First-principles data

compound, symmetry, system, functional, remark, result
Fe3Pt2Pd, P2/m, -, mTASK, -, density of states N(E) averaged over approximately E_F ± 0.2 eV 0.527 states/eV per atom; electron spin polarization in an energy window around E_F -56.60 %; maximum local spin moment 3.395 Bohr magnetons
(100) BaPt2Al2 surface, P4/nmm, 11.1 Å thick film, PBEsol, -, density of states N(E) averaged over approximately E_F ± 0.2 eV 0.532 states/eV per atom
(101) RuNi4Al5 surface, P4/m, 10.7 Å thick film, r2SCAN, -, density of states N(E) averaged over approximately E_F ± 0.2 eV 0.502 states/eV per atom
Ru4Ir4Co, -, "(100) surface slab, approximately 8 Å thick, indexed in the ordered unit cell, with Rh on the outermost Ir sites", PBEsol, -, density of states N(E) averaged over approximately E_F ± 0.2 eV 1.347 states/eV per atom; electron spin polarization in an energy window around E_F -5.52 %; maximum local spin moment 0.986 Bohr magnetons
(110) Ta5Cu surface, C2/m, 9.6 Å thick film, HSE06, -, density of states N(E) averaged over approximately E_F ± 0.2 eV 0.672 states/eV per atom
(10-10) HfZr2Ru3 surface, P-3m1, 7.9 Å thick film, PBEsol, -, density of states N(E) averaged over approximately E_F ± 0.2 eV 0.571 states/eV per atom
(001) SrCa4Au2 surface, P21/m, 8.1 Å thick film, AM05, -, density of states N(E) averaged over approximately E_F ± 0.2 eV 0.546 states/eV per atom
Mg3ScNi4, P4/mmm, "(110) surface, 6.5 Å film", HSE06, -, density of states N(E) averaged over approximately E_F ± 0.2 eV 0.380 states/eV per atom
(10-10) Zr3NiCu2Al3 surface, P-62m, 11.2 Å thick film, BEEF-vdW, -, density of states N(E) averaged over approximately E_F ± 0.2 eV 0.707 states/eV per atom
(110) HfPdCuGa surface, F-43m, 8.8 Å thick film, HLE17, -, density of states N(E) averaged over approximately E_F ± 0.2 eV 0.662 states/eV per atom
CuGeAsSe, R3m, -, BEEF-vdW, -, density of states N(E) averaged over approximately E_F ± 0.2 eV 0.155 states/eV per atom; mean magnitude of the group velocity on the Fermi surface 4.038 10⁵ m/s
(110) MnCoGa surface, I4mm, 10.4 Å thick film, r2SCAN, -, density of states N(E) averaged over approximately E_F ± 0.2 eV 0.282 states/eV per atom; electron spin polarization in an energy window around E_F 52.90 %; maximum local spin moment 3.851 Bohr magnetons
(100) BaSr2Zn4 surface, Immm, 6.6 Å thick film, HSE06, -, density of states N(E) averaged over approximately E_F ± 0.2 eV 0.680 states/eV per atom
MnSeTe, P3m1, "freestanding sheet, number of layers: 2", SCAN+rVV10, -, density of states N(E) averaged over approximately E_F ± 0.2 eV 0.399 states/eV per atom; electron spin polarization in an energy window around E_F 80.64 %; maximum local spin moment 3.626 Bohr magnetons
(110) TiTaMo2 surface, P4mm, 6.7 Å thick film, r2SCAN, -, density of states N(E) averaged over approximately E_F ± 0.2 eV 1.199 states/eV per atom
(11-20) CoCu3Al6 surface, P3m1, 6.1 Å thick film, r2SCAN+rVV10, -, density of states N(E) averaged over approximately E_F ± 0.2 eV 0.383 states/eV per atom
HfZr4Zn, P4/mmm, -, MS-PBEl, -, density of states N(E) averaged over approximately E_F ± 0.2 eV 1.286 states/eV per atom
BaPdAg2In4, R-3m, -, HSE06, doubtful, density of states N(E) averaged over approximately E_F ± 0.2 eV 0.335 states/eV per atom
(001) ZrCrB surface, P4/nmm, 13.4 Å thick film, rev-vdW-DF2, -, density of states N(E) averaged over approximately E_F ± 0.2 eV 0.741 states/eV per atom
(10-10) MgSc4PtCu2 surface, R-3m, 5.4 Å thick film, r2SCAN, -, density of states N(E) averaged over approximately E_F ± 0.2 eV 0.904 states/eV per atom
(10-10) PdNiSn surface, P-62m, 18.4 Å thick film, PBEsol, -, density of states N(E) averaged over approximately E_F ± 0.2 eV 0.426 states/eV per atom
TaVRuAl, F-43m, "(110) surface, 4.4 Å film", r2SCAN, -, density of states N(E) averaged over approximately E_F ± 0.2 eV 0.777 states/eV per atom; electron spin polarization in an energy window around E_F 37.51 %; maximum local spin moment 2.283 Bohr magnetons
(001) RhPt8Al2 surface, C2/m, 17.7 Å thick film, HSEsol, -, density of states N(E) averaged over approximately E_F ± 0.2 eV 0.560 states/eV per atom
(100) CaPtAl surface, Pnma, 10.6 Å thick film, PBEsol, doubtful, density of states N(E) averaged over approximately E_F ± 0.2 eV 0.600 states/eV per atom